DFT results

Calculations on the gas-phase EI fragmentation pathway GaCl(OH₂) + e⁻ → Ga(OH₂) + Cl⁺ + 2e⁻ with B2GP-PLYP-D3(BJ)//ωB97X-D3(BJ) (remark: not checked against measurements) yield a thermochemical reaction threshold ΔE(0 K) of 17.73 eV.
Calculations on cyclo[C(CHCH)CHCHCHCH] adsorbed on Ru(10-11) with rev-vdW-DF2 yield a Bader net charge Q_ads of -0.76 e, a ΔΦ upon adsorption (1 adsorbate per 0.93 nm²) of -0.91 eV and a highest harmonic wavenumber of the adsorbate of 3113 cm⁻¹.
Calculations on the fourth transition state in the aqueous cleavage of the Ge-O bond of GeF3-OGe(OH)3 (a cluster model of GeO2) by HF with H3O⁺ (3 further explicit waters, etchant at 1 mol/L, its parts already together, associative path; at this point: Ge-O breaks and H transfer) with ωB97M-V/SMD//B3LYP-D4 yield a Wiberg index of the scissile Ge–O bond to the leaving group of 0.15, an intrinsic atomic orbital (IAO) charge on the Ge center of 1.88 e and an intrinsic atomic orbital (IAO) charge of the departing oxygen of -0.78 e.
Calculations on phenol adsorbed on bare Rh(111) (coverage 1.01 per nm², intact) with rev-vdW-DF2 yield a min. d(C–Rh), adsorbate C to surface Rh of 2.17 Å.
Calculations on Ta2Si (space group I4/mcm) (0.2 at.% excess Ta) with PBEsol + transition-state theory with r2SCAN vibrations (remark: the same calculation in r2SCAN missed its lab check on diffusion in compounds; a lower path may exist) yield an in-plane (basal) diffusion activation energy Q of Ta at 300 °C (net atomic transport, not tracer) of 5.53 eV, a common logarithm of the basal-plane net-transport diffusivity (not the tracer value) of tantalum in cm²/s at 100 °C of -75.3, a common logarithm of the basal-plane net-transport diffusivity (not the tracer value) of tantalum in cm²/s at 300 °C of -49.2 and a common logarithm of the basal-plane net-transport diffusivity (not the tracer value) of tantalum in cm²/s at 400 °C of -42.0.
With CCSD(T)//ωB97X-D3(BJ), we obtain for the gas-phase dissociative electron attachment e⁻ + CoMe(CO)2 → Co(CO)2⁻ + CH3 (remark: not checked against measurements; a ground state's spin is unsure) a thermochemical reaction threshold ΔE(0 K) of 1.12 eV.
With HISS, we obtain for Cl on O's site in amorphous In-Ga-Zn oxide (In:Ga:Zn = 5:1:6) (at an O site originally bonded to Ga at 1.87 Å, Zn at 2.02 Å, Zn at 2.10 Å, Zn at 2.14 Å, Fermi level at the conduction band minimum, against ½Cl2 and ½O2) (remark: a learned potential made the glass; not checked against measurements; one site in one model; may include the glass's own relaxation) an energy required to form the defect in charge state +1 of 1.45 eV and an energy required to form the defect in charge state -1 of 2.84 eV.
With LDA + Landauer transport, we obtain for Mn at the Σ5 symmetric tilt GB in bcc Mo with boundary plane (310) and tilt axis [001] (substituting for Mo, 1.27 solute atoms per nm²) (remark: the same calculation in r2SCAN missed its lab check on pure metals' clean boundaries; the functionals differ widely on the added resistance; what a magnetic solute adds depends strongly on the functional; the functionals differ on the solute's moment; may not be converged) a solute-induced increase in specific grain boundary resistance of 0.033 fΩ m², a specific resistance (resistance × area) of 0.663 fΩ m², a R̄ of 45.9 % and a Landauer–Büttiker conductance per unit area of 0.6923 ×10¹⁵ S/m².
Calculations on an In atom (neighbours O at 2.12, 2.16, 2.19, 2.19, 2.32 and 2.37 Å; nearest metal Zn at 2.97 Å; 5.64 Å from the defect) at an O vacancy (charge +1; the missing O was bonded to 1 In, 1 Ga and 2 Zn; nearest metals Ga at 1.9 Å, Zn at 2.0 Å, Zn at 2.4 Å, In at 2.6 Å and In at 3.4 Å) in amorphous In-Ga-Zn oxide (In:Ga:Zn = 3:1:2) with HSE06 on r2SCAN geometries (remark: not checked against measurements; a learned potential made the glass; this method's Ga and In couplings were 30 to 70% too small in two measured radicals; the isotropic part lacks core polarization; this form is never the stable one in HSE06) yield a ¹¹⁵In hyperfine tensor average (A_xx + A_yy + A_zz)/3 of 50.6 MHz, a ¹¹⁵In hyperfine coupling tensor principal component (smallest in magnitude) of 48.1 MHz, a ¹¹⁵In HFCC (intermediate-magnitude principal component) of 48.4 MHz and an A_max(¹¹⁵In) (hyperfine principal value of largest magnitude) of 55.2 MHz.
With PBE0-D3(BJ)//ωB97X-D3(BJ), we obtain for the gas-phase dissociative electron attachment e⁻ + RuMe4 → RuMe3 + CH3⁻ (remark: not checked against measurements) a thermochemical reaction threshold ΔE(0 K) of 2.66 eV.
With optB88-vdW//r2SCAN+rVV10, we obtain for tricarbonyl(trimethylenemethane)ruthenium adsorbed on a full inhibitor layer of bis(dimethylamino)dimethylsilane (bound by SiMe2(NMe2)2 → SiC6H17N2* + ½ H2; 1.2 per nm²), less one molecule per cell, on clean Pt(111) surface (1.67 nm² cell) (remark: not checked against measurements) an E_ads of the molecule (negative = bound) of -3.42 eV.
Calculations on the dissociation of adsorbed CHCCH into adsorbed CHCC and H on Mo/Si-terminated tetragonal MoSi₂(110) with RPBE//rev-vdW-DF2 (remark: not checked against measurements) yield a ΔE of reaction with adsorbates at infinite separation of 1.01 eV.
With GGA-PBEsol, we obtain for a silicon-for-carbon substitution in rock-salt tantalum monocarbide (space group No. 225) (remark: not checked against measurements) an Ω_rel of 10.7 Å3, a biaxial strain coefficient of the formation energy, (001) plane, tensile strain positive of -382 meV/% and a slope of defect formation energy vs. axial tensile strain, uniaxial stress in the [100] direction of -165 meV/%.
With RPBE on r2SCAN+rVV10 geometries, we obtain for a shorted capacitor of wurtzite GaN (0001) between W(110) electrodes (8 cation planes thick, bcc W strained to fit the film, single domain) (remark: the same calculation in HSE06 missed its lab check; an interface reacted; a band edge is near the Fermi level in r2SCAN+rVV10, so carriers may spill into the film; in GaN, electron barriers came out too high and hole barriers too low) an electron SBH at the interface on the tail side of the polarization vector of 0.12 eV, an n-type Schottky barrier with polarisation pointing towards the interface of 1.13 eV, a Schottky barrier for holes Φ_Bp (P away from the contact) of 1.88 eV and a Φ_p (P pointing toward the interface) of 0.87 eV.
Calculations on H₂* on Si-terminated Mo₃Si(110) with rev-vdW-DF2 yield a ΔE_ZPE upon adsorption of 0.13 eV, a Bader net charge Q_ads of -0.08 e, a ΔΦ upon adsorption (1 adsorbate per 1.35 nm²) of -0.12 eV and a highest harmonic wavenumber of the adsorbate of 2916 cm⁻¹.
With r2SCAN ΔSCF on r2SCAN+rVV10 geometries, we obtain for a surface W atom (bonded to H and 10 W, and to Mo of the adsorbate; level with the adsorbate-free surface's top heavy atom) beside reacted Mo(NMe2)4 (split into C8H22MoN4 (on W) and 2 × H (on W)) on clean W(110) surface (coverage 0.88 per nm²) (remark: its lab check passed, but had no case like this; other products may be lower) a W 4f7/2 core-level binding energy relative to E_F (calibrated against one experimental peak) of 31.05 eV, a W 4f7/2 chemical shift referenced to the substrate's own W 4f7/2 line of -0.34 eV, an initial-state W 4f7/2 chemical shift referenced to the substrate signal of -0.31 eV and a ΔBE_final(W 4f7/2) vs. substrate peak of -0.03 eV.